Calculated properties

a-InGaO (In:Ga = 1:5), Ga atom (with a share of the trapped electrons; neighbours O at 1.91, 1.94, 2.09 and 2.25 Å; nearest metal Ga at 2.65 Å; 1.48 Å from the defect) at an O vacancy (charge 0; the missing O was bonded to 3 Ga; nearest metals Ga at 1.5 Å, Ga at 1.6 Å, Ga at 2.1 Å, Ga at 3.3 Å and Ga at 3.4 Å) by r²SCAN (remark: a learned potential made the glass) => Δn_s in the atomic sphere relative to the same atom without the defect 0.05